DFT results

single layer PbGeTe2 of SnS type (upper: Ge and Te, lower: Pb and Te), relaxed from a polar start by PBEsol (remark: not checked against measurements) -> VBM relative to the vacuum level above -4.689 eV, CBM energy referenced to the top-surface vacuum level -3.694 eV
PtSSe/PtS2 van der Waals bilayer in AbC AbC stacking, upper PtSSe layer with S facing PtS2, Se facing vacuum and Pt in between, sites lettered from the bottom, anions in capitals, strained to a common lattice by optB86b-vdW (remark: not checked against measurements) -> VBM relative to the vacuum level above -4.996 eV, CBM energy referenced to the top-surface vacuum level -4.382 eV
CuBiP2S6 (monolayer, CuInP2S6-type), relaxed from a polar start, dipole pointing up by r2SCAN+rVV10 (remark: not checked against measurements) -> vacuum-aligned VBM (top-side vacuum, at fractional distance 0.53 from Γ to M) -6.059 eV, E_C(K) − E_vac,top -3.722 eV
AbC/BcA-stacked PtSSe over ZrS2 (S, Pt and Se planes from the bottom up), sites lettered from the bottom, anions in capitals, strained to a common lattice by LDA (remark: not checked against measurements) -> VBM relative to the vacuum level above -5.524 eV, CBM energy referenced to the top-surface vacuum level -4.866 eV
bilayer of GaSe-type GaInS2 (S-Ga-In-S from the bottom) on PtSe2 in AbC AbbA stacking, sites lettered from the bottom, anions in capitals, strained to a common lattice by HSE06 on r2SCAN+rVV10 geometries (remark: not checked against measurements) -> VB maximum position w.r.t. the vacuum above the slab (at 0.24 of the Γ→K segment) -6.407 eV, contribution of layer 1 from the bottom to the valence band maximum 73 %, contribution of layer 2 from the bottom to the valence band maximum 27 %, CBM with respect to the top-surface vacuum level (at 0.44 of the distance from Γ to M) -4.472 eV, layer-resolved CBM weight (layer 1, numbered bottom to top) 96 %, layer-resolved CBM weight (layer 2, numbered bottom to top) 4 %
a bilayer of GaSe-type Ga2SSe (S-Ga-Ga-Se from the bottom) on PtSe2 in AbC AbbA stacking, sites lettered from the bottom, anions in capitals, strained to a common lattice by HSE06 on r2SCAN+rVV10 geometries (remark: not checked against measurements) -> vacuum-aligned VBM (top-side vacuum, at fractional distance 0.20 from Γ to M) -5.735 eV, contribution of layer 1 from the bottom to the valence band maximum 73 %, contribution of layer 2 from the bottom to the valence band maximum 27 %, CBM with respect to the top-surface vacuum level (at 0.48 of the distance from Γ to M) -3.796 eV, layer-resolved CBM weight (layer 1, numbered bottom to top) 96 %, layer-resolved CBM weight (layer 2, numbered bottom to top) 4 %
a bilayer of GaSe-type GaInSe2 (Se-Ga-In-Se from the bottom) on SnSe2 in AbC BccB stacking, sites lettered from the bottom, anions in capitals, strained to a common lattice by rev-vdW-DF2 with spin-orbit coupling (remark: not checked against measurements) -> VB maximum position w.r.t. the vacuum above the slab (at 0.21 of the Γ→K segment) -6.042 eV, contribution of layer 1 from the bottom to the valence band maximum 21 %, contribution of layer 2 from the bottom to the valence band maximum 79 %, conduction band minimum at M relative to the top vacuum level -5.618 eV, layer-resolved CBM weight (layer 1, numbered bottom to top) 95 %, layer-resolved CBM weight (layer 2, numbered bottom to top) 5 %
3-layer stack of α-In2Se3-type Ga2Se3 (fourfold side down) in AbBcA BaAcB AbBcA stacking, sites lettered from the bottom, anions in capitals by LDA (remark: not checked against measurements; rough, as the gap is nearly or fully closed) -> VBM relative to the vacuum level above -6.177 eV, CBM energy referenced to the top-surface vacuum level -6.208 eV
PtSSe/PtSe2 van der Waals bilayer in AbC AbC stacking, upper PtSSe layer with Se facing PtSe2, S facing vacuum and Pt in between, sites lettered from the bottom, anions in capitals, strained to a common lattice by r2SCAN+rVV10 (remark: not checked against measurements) -> VB maximum position w.r.t. the vacuum above the slab (at 0.24 of the Γ→K segment) -6.189 eV, contribution of layer 1 from the bottom to the valence band maximum 56 %, contribution of layer 2 from the bottom to the valence band maximum 44 %, CBM with respect to the top-surface vacuum level (at 0.50 of the distance from Γ to M) -5.228 eV, layer-resolved CBM weight (layer 1, numbered bottom to top) 54 %, layer-resolved CBM weight (layer 2, numbered bottom to top) 46 %
monolayer α-In2Se3-type Al2SeTe2 whose planes run Te, Al, Se, Al, Te from the bottom, relaxed from a polar start, fourfold metal below and sixfold above by PBEsol with spin-orbit coupling (remark: not checked against measurements) -> E_VBM(Γ) − E_vac (top side) -5.303 eV, CBM with respect to the top-surface vacuum level (at 0.91 of the distance from Γ to M) -4.561 eV
a bilayer of BiTeBr (Te-Bi-Br from the bottom) on BiTeBr (Br-Bi-Te from the bottom) in AcB CbA stacking, sites lettered from the bottom, anions in capitals by optB86b-vdW (remark: not checked against measurements) -> VBM relative to the vacuum level above -6.270 eV, CBM energy referenced to the top-surface vacuum level -4.973 eV
α-In2Se3-type monolayer of AlInSSe2 with Se-Al-S-In-Se stacking from the bottom, the polar form is the one with its fourfold metal below, in the reversed form with its fourfold metal above, on the polar form's lattice by HSE06 on r2SCAN+rVV10 geometries (remark: not checked against measurements) -> energy of the valence band top at K measured from the vacuum level above -5.694 eV, E_C(Γ) − E_vac,top -3.382 eV
heterobilayer of ZrSSe over GaSe, AbbA BcA stacked, with the ZrSSe layer's Se, Zr and S planes in that order going up, sites lettered from the bottom, anions in capitals, strained to a common lattice by optB86b-vdW (remark: not checked against measurements) -> VBM relative to the vacuum level above -5.899 eV, CBM energy referenced to the top-surface vacuum level -5.277 eV
monolayer SnS2 on a polar monolayer of α-In2Se3-type Al2Se3, 1×1 on 1×1 cells, the polar layer strained to fit, the polar layer's dipole towards SnS2, which lies on its fourfold side by optB86b-vdW (remark: not checked against measurements; rough, as the gap is nearly or fully closed) -> VBM relative to the vacuum level above -5.405 eV, CBM energy referenced to the top-surface vacuum level -5.413 eV
bilayer of PtSSe (Se-Pt-S from the bottom) on H-MoTe2 in AbA BcA stacking, sites lettered from the bottom, anions in capitals, strained to a common lattice by LDA (remark: not checked against measurements) -> VBM relative to the vacuum level above -5.995 eV, CBM energy referenced to the top-surface vacuum level -5.087 eV
bilayer GaSe-type In2SeTe, AbbA BaaB stacking, top layer flipped relative to the bottom one so that Se faces Se, top layer Se-In-In-Te from the bottom, sites lettered from the bottom, anions in capitals by LDA (remark: not checked against measurements) -> VBM relative to the vacuum level above -5.399 eV, CBM energy referenced to the top-surface vacuum level -4.476 eV
a bilayer of GaSe-type GaInSe2 (Se-Ga-In-Se from the bottom) on GaSe-type GaInSe2 (Se-In-Ga-Se from the bottom) in AbbA BccB stacking, sites lettered from the bottom, anions in capitals by LDA (remark: not checked against measurements) -> VBM relative to the vacuum level above -5.862 eV, CBM energy referenced to the top-surface vacuum level -4.764 eV
bilayer of GaSe-type Ga2SSe (S-Ga-Ga-Se from the bottom) on HfS2 in AbC AbbA stacking, sites lettered from the bottom, anions in capitals, strained to a common lattice by rev-vdW-DF2 with spin-orbit coupling (remark: not checked against measurements) -> E_VBM(Γ) − E_vac (top side) -5.940 eV, contribution of layer 1 from the bottom to the valence band maximum 0.00 %, contribution of layer 2 from the bottom to the valence band maximum 100 %, conduction band minimum at M relative to the top vacuum level -5.061 eV, layer-resolved CBM weight (layer 1, numbered bottom to top) 99 %, layer-resolved CBM weight (layer 2, numbered bottom to top) 1 %
GaS/Ga2Te3 heterobilayer with polar α-In2Se3-type Ga2Te3, 2×2 on √3×√3 cells, rotated by 30°, the polar layer strained to fit, the polar layer's dipole towards GaS, which lies on its fourfold side by HSE06 on r2SCAN+rVV10 geometries (remark: not checked against measurements) -> valence band maximum relative to the vacuum above (at 0.47 of the way from Γ to K in the supercell's folded zone) -4.733 eV, contribution of layer 1 from the bottom to the valence band maximum 100 %, contribution of layer 2 from the bottom to the valence band maximum 0.00 %, CBM energy w.r.t. the top-side vacuum level, at M of the supercell BZ -3.938 eV, layer-resolved CBM weight (layer 1, numbered bottom to top) 100 %, layer-resolved CBM weight (layer 2, numbered bottom to top) 0.00 %
bilayer of H-MoSTe (Te-Mo-S from the bottom) on H-MoSTe (S-Mo-Te from the bottom) in AbA BaB stacking, sites lettered from the bottom, anions in capitals by optB86b-vdW (remark: not checked against measurements) -> VBM relative to the vacuum level above -6.059 eV, CBM energy referenced to the top-surface vacuum level -5.162 eV